Formula  Symmetry  System  Functional  Result
Sr7Fe2O10  I4/mmm  -  r2SCAN+U  formation energy per atom -2.73 eV/atom
tetragonal Au<sub>2</sub>NiCs<sub>4</sub>O<sub>2</sub>  I4/mmm, tetragonal  -  PBE  maximum on-site magnetic moment 1.18 μB; magnetic polarization J 0.00 T; energy by which FM order is favored over the best competing order -3 meV per magnetic atom
hexagonal Ir<sub>2</sub>Os<sub>2</sub>Li  P6<sub>3</sub>/mmc, hexagonal  -  r2SCAN  density ρ 18.38 g/cm^3; formation energy with respect to competing phases 75 meV/atom; cohesive energy (E<sub>coh</sub>) 6.47 eV/atom; DOS at the Fermi level 0.54 per eV per atom
Mg5CdS6  R3  -  r2SCANh  cell volume per atom 23.0 Å³ per atom
orthorhombic IrSr  Pnma, orthorhombic  non-spin-polarized  r2SCAN  cell volume per atom 27.8 Å³ per atom
cubic AlZnOsTa  F-43m, cubic  -  r2SCANh  computed min. direct gap 1.03 eV; density ρ 12.99 g/cm^3
rhombohedral ScBiK<sub>2</sub>Te<sub>4</sub>  R-3m, rhombohedral  -  HSE06  computed min. direct gap 1.88 eV; density ρ 5.04 g/cm^3; formation energy with respect to competing phases 11 meV/atom
NiTi2S4  Pm  -  r2SCAN  cell volume per atom 17.2 Å³ per atom
cubic AuCs<sub>3</sub>F<sub>4</sub>  Pm-3m, cubic  -  r2SCAN  cell volume per atom 24.2 Å³ per atom
monoclinic SrB<sub>2</sub>P<sub>2</sub>O<sub>9</sub>  C2, monoclinic  -  r2SCAN  density ρ 3.24 g/cm^3; formation energy with respect to competing phases 43 meV/atom; cohesive energy (E<sub>coh</sub>) 6.00 eV/atom
orthorhombic BeCa<sub>2</sub>N<sub>2</sub>  Ibam, orthorhombic  -  HSE06  computed E<sub>g</sub> 2.75 eV
tetragonal InGdK<sub>2</sub>Se<sub>4</sub>  I-42m, tetragonal  -  r2SCAN+rVV10  computed E<sub>g</sub> 2.41 eV